Computed values

formula	system	functional	remark	single stable charge state over the full range of E_F in the Ge gap [e]
regular Ge-Ge bond with 2 added F atoms near the GeO2/Ge(001) interface	1.1 Å into the Ge from interface 1	HISS	one site in one model; shallow levels aren't counted	0.00
single Ge vacancy in the near-interface region of HfO2 on (001)-oriented Ge	1.8 Å into the Ge from interface 1, the upper (001) face of Ge against HfO2, at a site bonded to 4 Ge	r²SCAN	one site in one model; shallow levels aren't counted; the defect moves or rebonds away from this site; includes a wider rearrangement of the stack	2
interstitial H near the interface of pseudomorphic Ge on Si(001)	6.8 Å into the Si from interface 1, bonded to 2 Si at charge +1, bonded to 1 Si at charge -1	TASK	one site in one model; shallow levels aren't counted	-1